Computed values

We ran hybrid DFT (HSE06) on AlMn6Pt (Pm-3) and found that its calculated band gap is 0.00 eV. When Pt2S4Se2Zr (P3m1) is calculated with PBEsol0, the threshold energy for strong absorption (10 per micrometer) is 2.327 eV, the R at 589 nm is 38.59 %, the refractive index at a wavelength of 589 nm is 4.278, the imaginary part of the refractive index at 589 nm is 0.095, the refractive index at a wavelength of 193 nm is 2.093 and the imaginary part of the refractive index at 193 nm is 1.230. When MoCu3S4 (Imm2) is calculated with SevenNet-0 (machine-learned potential), the bulk modulus B is 32 GPa. When As3GeTi2 (P-4m2) is calculated with DFT (r2SCAN), the average volume per atom is 16.7 Å³/atom. We ran DFT (PBEsol) on AgBaNaSe2 (Cmme) and found that its bulk modulus B is 38 GPa. We ran GLLB-SC on Mg4S2SeTe (P3m1) and found that its calculated smallest direct gap is 3.221 eV. When AuBaZn (Cmcm) is calculated with DFT (r2SCAN), the average volume per atom is 27.9 Å³/atom. When CaMgCu2Sb2 (P-3m1) is calculated with DFT (r2SCAN), the electronic density of states near the Fermi level (within about 0.2 eV) is 0.061 states/eV per atom. We ran hybrid DFT (HSE06) on BiInSSe2 (P3m1) and found that its calculated band gap is 1.31 eV. When F6In2MoNa (P4/mmm) (P4/mmm-type order, 67% pairs of dissimilar atoms) is calculated with hybrid DFT (HSE06), the highest spin magnetic moment among all atomic sites is 2.588 μ_B and the ΔE vs. Fm-3m order is 64.70 meV/atom. When Hf4MgN2S (P-6m2) is calculated with DFT (PBEsol), the electronic density of states near the Fermi level (within about 0.2 eV) is 0.371 states/eV per atom. We ran hybrid DFT (HSE06) on KLiMoO4 (I-4) (in the unit cell of KLiCrO4) and found that its calculated band gap is 6.24 eV. When CsRb3P2Br10 (Pmm2) is calculated with PET-MAD-S 1.6 (machine-learned potential), the GH is 5.17 GPa, the Young's modulus (Voigt–Reuss–Hill average) is 13.37 GPa, the Poisson's ratio from the Hill-averaged bulk and shear moduli is 0.293, the longitudinal wave velocity of the polycrystalline aggregate is 2.230 km s⁻¹, the transverse elastic wave velocity in the polycrystal is 1.207 km s⁻¹ and the Debye temperature from elastic wave velocities is 120.8 K. When PuIn3 (Pm-3m) is calculated with PBEsol+SOC, the net magnetization is 0.00 Bohr magnetons per atom. We ran hybrid DFT (HSE06) on S4SnTe2Zr2 (Cm) (remark: doubtful: it includes the strain energy of another functional's geometry) and found that its formation energy is -1.04 eV/atom. When Mo4Nb3Ta2 (P-3m1) is calculated with MACE-MPA-0 (machine-learned potential), the bulk modulus B is 251 GPa. We ran HISS on FeGe2MnY (I-4m2) (-0.75% isotropic strain within the (001) plane) and found that its calculated band gap is 0.00 eV. We ran WC on Hf4Mn5W (P4/mmm) and found that its electronic density of states near the Fermi level (within about 0.2 eV) is 0.882 states/eV per atom, its spin polarization ratio near the Fermi energy is -39.93 % and its highest spin magnetic moment among all atomic sites is 0.876 μ_B. When PbS3V (Cmc21) is calculated with DFT (PBEsol), the highest spin magnetic moment among all atomic sites is 0.876 μ_B. When CsF6Os (R-3m) (+0.5% uniaxial strain parallel to [1-100]) is calculated with DD-RSH-CAM, the highest spin magnetic moment among all atomic sites is 2.559 μ_B. When Y3Ru4Sb (R-3m) is calculated with DFT (PBEsol), the formation energy is -0.31 eV/atom. We ran DFT (r2SCAN) on CrRaS2 (P4/nmm) (without spin polarization) and found that its electronic density of states near the Fermi level (within about 0.4 eV) is 1.438 states/eV per atom and its energy referenced to the state obtained from a ferromagnetic (FM) initial guess is 2342 meV per Cr atom. When IrMoRu5W (P1) is calculated with DFT (r2SCAN), the average volume per atom is 14.1 Å³/atom. When Bi2FeLa6 (P-62m) (in the unit cell of Y6FeBi2) is calculated with DFT (PBEsol), the mean nearest-neighbor separation is 3.037 Å and the La-site bond distance averaged over the first neighbor shell is 3.338 Å.